DFT results

## ordered YSc$_{0.5}$In$_{0.5}$N$_2$ [R$\bar{3}$m], (11$\bar{2}$0) facet, 5.0 Å thick film
HSEsol results
computed band gap: 1.10 eV

## VGeH [P-6m2]
PBEsol results
DOS within ~0.4 eV of E$_F$: 0.427 states/eV per atom

## h-Al$_2$Ti, neutral interstitial O, 36-atom supercell, Al-rich conditions
PBE results
remark: doubtful: it includes the strain energy of another functional's geometry
defect formation energy: -2.40 eV

## HfZrSe4 [R-3m], (11-20) surface, 7.4 Å film
PBEsol results
work function Φ: 4.85 eV

## D019 MoRh$_3$ [P6$_3$/mmc]
PET-OMAD-S (machine-learned potential) results
ΔH$_f$: -0.28 eV atom⁻¹

## In3Ga2AlP6 [C2], (100) surface, 18.0 Å film
r2SCAN results
valence band maximum below the vacuum level: 5.56 eV

## AlBN$_2$ [Pmc2$_1$], (010) facet, 5.0 Å thick film
HSE06@PBE results
valence band maximum below the vacuum level: 6.06 eV

## wurtzite AlAs, (11$\bar{2}$0) facet, 16.2 Å thick film
PBE results
surface energy γ: 0.64 J/m2

## ordered InAs$_{0.6}$Sb$_{0.4}$ [R3m], (11$\bar{2}$0) facet, 6.6 Å thick film
PBE+D3(BJ) results
valence band maximum below the vacuum level: 4.76 eV

## InGaAlAs$_3$ (indium gallium aluminum arsenide) [P3m1], (11$\bar{2}$0) facet, 8.2 Å thick film
HSE06 results
computed band gap: 1.73 eV

## TaSTe [R3m], sheet, 2 layers
LDA results
computed band gap: 0.00 eV

## ordered W$_{0.5}$Mo$_{0.5}$Al$_5$ [P312], neutral Al vacancy (site 2 of 5), 36-atom host supercell, chemical potentials taken from the elemental phases
PBEsol results
defect formation energy: 2.08 eV

## intermetallic WNi [P4/mmm], neutral Ni vacancy, 32-atom supercell, W-rich conditions
PET-OMat-S (machine-learned potential) results
defect formation energy: 2.44 eV

## intermetallic TaW$_6$ [Fmmm]
r2SCAN results
remark: doubtful: the average over energy may be far from the value at the Fermi level itself, and can even change the other way
DOS within ~0.4 eV of E$_F$: 0.407 states/eV per atom

## Na$_5$CuSb$_2$ (sodium copper antimonide) [R$\bar{3}$m]
SevenNet-0 (machine-learned potential) results
bulk modulus B$_0$: 20 GPa

## ZrPtSi (zirconium platinum silicide) [Pnma], (001) facet, 15.1 Å thick film
PET-OMAD-S (machine-learned potential) results
surface energy γ: 2.37 J/m2

## TiCoNi2Al2 [Amm2], (010) surface, 8.1 Å film
r2SCAN+rVV10 results
remark: doubtful: it includes the strain energy of another functional's geometry
surface energy γ: 2.21 J/m2

## ordered Ge$_{0.75}$Si$_{0.25}$ [P6$_3$mc], (10$\bar{1}$0) facet, H-capped slab of thickness 6.9 Å
HSE06 results
computed minimum direct band gap: 1.850 eV

## GaBP2 [R3m], Cd substituting for Ga, 14.3% Cd
PBEsol results
computed electronic gap between occupied and empty levels: 0.000 eV

## ordered In$_{0.8}$Ga$_{0.2}$As$_{0.4}$Sb$_{0.6}$ [R3m], (11$\bar{2}$0) facet, 9.0 Å thick film
PBE results
electron affinity: 4.04 eV

## Cu2Sb-type Mn$_2$Sb, Sn substituting for Sb, site fraction 1/8
r2SCAN results
remark: not the ground state; doubtful: two programs disagree under PBEsol
DOS within ~0.4 eV of E$_F$: 0.585 states/eV per atom
spin polarisation near the Fermi level: -35.69 %
total spin magnetic moment of the cell: 60.61 μ_B

## Ti$_2$NbVO$_8$ (titanium niobium vanadium oxide) [P1], Pb substituting for Ti (site 2 of 2), site fraction 1/6
LDA results
total spin magnetic moment of the cell: 4 μ_B
maximum site-projected spin moment: 1.061 μ_B

## ClKO$_3$ phase II [R3m], (11$\bar{2}$0) facet, 8.6 Å thick film
MACE-MPA-0 (machine-learned potential) results
surface energy γ: 0.23 J/m2

## HfNiSi (hafnium nickel silicide), (110) thin film, ~10 Å thick, indexed on the ordered crystal's axes, outermost Hf replaced by Pd
RPBE results
DOS within ~0.2 eV of E$_F$: 0.718 states/eV per atom